[HSE06+D3] C16H8F6O6S2 in P-1, under 1.5 GPa pressure (remark: doubtful: two programs disagree under rVV10): ΔV/V = -8.785 %
[r²SCAN] NiAl4 in I4/m, +2.4% (001) biaxial strain, out-of-plane dimension fixed: mean nearest-neighbour distance = 2.706 Å, shortest Al–neighbor distance in the first coordination shell = 2.700 Å, longest Al–X distance (X = first-shell neighbor) = 2.884 Å
[GGA-PBEsol] ZnTiF6 in R-3: V/N = 13.4 Å^3/atom
[PBEsol+SOC] VCo7 in P-6m2 (remark: doubtful): electronic density of states near the Fermi level (within about 0.2 eV) = 0.987 states/eV per atom, largest atomic spin magnetic moment = 1.527 μB, maximum absolute site-resolved orbital moment m_orb = 0.072 μB
[r²SCAN] YAgSSe in P21, at 6 GPa: harmonic average of the effective mass of holes over crystal directions = 0.499 m_0
[PET-OMAD-S (machine-learned potential)] Bi2AlS4Cl in C2/m (remark: without LO-TO splitting): highest optical phonon frequency at Γ = 365 cm⁻¹
[GGA-PBEsol] Sr3NiO in Pm-3m: ΔEf = -0.92 eV/atom
[GGA-PBEsol] Sm2Au2In in Cmmm: electronic density of states near the Fermi level (within about 0.2 eV) = 4.062 states/eV per atom, degree of spin polarisation around EF = 86.96 %, largest atomic spin magnetic moment = 5.461 μB
[WC] perovskite YRuO3 (remark: doubtful: it includes the strain energy of another functional's geometry): ΔEf = -2.37 eV/atom
[r²SCAN] NbV2O6 in P42/mnm, on the lattice of NbMo2O6: magnetic moment per atom = 0.33 Bohr magnetons per atom
[PET-OMAD-S (machine-learned potential)] Si2GeSn in Pmm2, +3% biaxial strain in the (001) plane: V/N = 24.6 Å^3/atom
[HSE06+D3(BJ)] C5H5ClIAs in P21/m: V/N = 16.4 Å^3/atom
[rev-vdW-DF2] 1T-PtS2: elastic stiffness constant C33 = 27.74 GPa, elastic stiffness constant C44 = 36.39 GPa, Poisson's ratio from the Hill-averaged bulk and shear moduli = 0.197
[optB88-vdW] TaVSi6C8 in Pm, +3% uniaxial strain along [100], other dimensions held: electronic density of states near the Fermi level (within about 0.4 eV) = 0.242 states/eV per atom, degree of spin polarisation around EF = 5.09 %, largest atomic spin magnetic moment = 0.612 μB
[TM] Sr3Mn2FeO9 in P3m1 (remark: doubtful: it includes the strain energy of another functional's geometry): ΔEf = -2.33 eV/atom
[r²SCAN] HgZn4S4Te in Imm2: calculated Eg = 0.48 eV